Calculated properties

[rev-vdW-DF2] reaction Ru(MeCp)2* → Ru(cyclo[C(CH2)CHCHCHCH])(MeCp)* + H* on Ru(0001) precovered with 1.3 (MeCp) per nm², periodic surface cell of 1.59 square nanometres: r(C···H) of the scissile bond in the transition structure = 1.45 Å, ν‡ (magnitude of the imaginary frequency, fixed slab) = 926 cm⁻¹, net atomic Bader charges summed over the adsorbate in the transition state = -0.16 e, zero-point energy correction to the forward activation energy = -0.14 eV